At the PBE level, the CsCl-type ScCu(110) surface (13.8 Å slab) shows a density of states within about 0.2 eV of the Fermi level of 0.890 states/eV per atom.

According to PBEsol, a neutral S monovacancy (VS) (next to 1 Mg and 3 Sc) in ordered Sc$_{2}$Mg$_{0.5}$Zn$_{0.5}$S$_{4}$ in F$\bar{4}$3m (28-atom host supercell, chemical potentials taken from the elemental phases) (remark: doubtful) has a formation energy of 4.01 eV.